With PBE+D4, we obtain for monoclinic Sb7GaAs8 (space group Pm, monoclinic) a density of states within about 0.4 eV of the Fermi level of 0.275 states/eV per atom.
With r²SCAN, we obtain for rhombohedral ordered Sn0.2Ge0.1Si0.7 (space group R3m, rhombohedral) a lattice constant a of 4.019 Å, a lattice constant c of 49.39 Å, a density of 3.652 g/cm³, a mean distance to the nearest neighbour of 2.400 Å, a shortest distance from Ge to its first shell of neighbours of 2.443 Å and a longest distance from Ge to its first shell of neighbours of 2.645 Å.